Within r²SCAN, Ga segregated at the Σ5 (310)[001] symmetric tilt grain boundary in fcc Cu (Cu substitutional site, 2.1 Å off the boundary plane, 1 solute/0.81 nm²) (remark: this method missed its lab check) is found to have a ΔE_seg (bulk Cu substitutional reference, negative = exothermic segregation) of -0.06 eV.